First-principles data

Within LAK on r²SCAN geometries, an O atom (bonded to 3 Ga; 3.12 Å from the defect) at an O vacancy (charge 0; the missing O was bonded to 3 Ga; nearest metals Ga at 1.4 Å, Ga at 1.8 Å, Ga at 2.2 Å, Ga at 3.4 Å and Ga at 3.4 Å) in amorphous In-Ga mixed oxide with a molar In-to-Ga ratio of 1:5 (remark: such values missed their lab check; a learned potential made the glass) is found to have a quadrupole coupling C_Q of ¹⁷O of 4.59 MHz.